Crystal & System & Method & Remark & Result \\
\hline
Rh(110) with N at the transition state for inward diffusion & 1.6 N/nm², most stable subsurface site at depth ≤ 2.15 Å ↔ most stable site at depth 2.15–4.3 Å & rev-vdW-DF2 & run without spin, though it may be magnetic & smaller of the two nitrogen normal-mode frequencies transverse to the reaction path with the host immobilized 593 cm^-1; wavenumber ν̃ of the higher of two localised N modes across the path in a static lattice 776 cm^-1 \\
subsurface nitrogen occupying an interstitial position in Ru(0001) & least tightly bound of 3 adsorbed N per cell (5.2 per nm²), incorporated at its most favorable site up to 2.15 Å into the slab, with the others kept on the surface & rev-vdW-DF2 & - & N vib. freq. (fixed host, min. of 3 modes) 567 cm^-1; N vibrational frequency (second highest of three modes, frozen lattice) 575 cm^-1; N local vibrational mode (LVM) frequency, highest of three, host frozen 784 cm^-1 \\
N(ads) on the Si-terminated (10-12) face of TaSi2 & N at 1.0 at./nm², strongest binding site & rev-vdW-DF2 & - & N vib. freq. (fixed host, min. of 3 modes) 359 cm^-1; N vibrational frequency (second highest of three modes, frozen lattice) 440 cm^-1; N local vibrational mode (LVM) frequency, highest of three, host frozen 692 cm^-1 \\
excess nitrogen atom in a-WSi2 & in one cell, at the highest saddle of the easiest endless path, with nearby atoms Si 1.75, Si 1.77, W 1.98 Å away & r²SCAN & a learned potential made the glass; no mode is imaginary here, as the unstable one also moves the host & ω_min of the three N vibrational modes in the frozen-host approximation 273 cm^-1; second-highest of the three vibrational frequencies of N in the frozen host 465 cm^-1; ν_max of the three N modes (host fixed) 749 cm^-1 \\
subsurface nitrogen occupying an interstitial position in Mo(110) & least tightly bound of 6 adsorbed N per cell (10.7 per nm²), incorporated at its most favorable site 2.15 to 4.3 Å into the slab, with the others kept on the surface & rev-vdW-DF2 & a whole plane shifted sideways, so it may depend on the slab's size & N vib. freq. (fixed host, min. of 3 modes) 435 cm^-1; N vibrational frequency (second highest of three modes, frozen lattice) 466 cm^-1; N local vibrational mode (LVM) frequency, highest of three, host frozen 729 cm^-1 \\
excess nitrogen atom in a-TiSi & in one cell, at the most stable site, with nearby atoms Si 1.84, Ti 2.01, Ti 2.05, Ti 2.13, Ti 2.18, Ti 2.51 Å away & r²SCAN & a learned potential made the glass & ω_min of the three N vibrational modes in the frozen-host approximation 331 cm^-1; second-highest of the three vibrational frequencies of N in the frozen host 550 cm^-1; ν_max of the three N modes (host fixed) 581 cm^-1 \\
Si-terminated tetragonal WSi2(112) with subsurface interstitial N & 1.2 × 10¹⁴ N atoms/cm², most stable position in the 2.15–4.3 Å depth range & rev-vdW-DF2 & - & N vib. freq. (fixed host, min. of 3 modes) 469 cm^-1; N vibrational frequency (second highest of three modes, frozen lattice) 614 cm^-1; N local vibrational mode (LVM) frequency, highest of three, host frozen 737 cm^-1 \\
transition state for diffusion of N into the Si-terminated hexagonal MoSi2(10-11) surface & between the most stable adsorbed and absorbed (≤ 2.15 Å deep) states of N, at 1.4 atoms/nm² & rev-vdW-DF2 & - & smaller of the two nitrogen normal-mode frequencies transverse to the reaction path with the host immobilized 416 cm^-1; wavenumber ν̃ of the higher of two localised N modes across the path in a static lattice 601 cm^-1 \\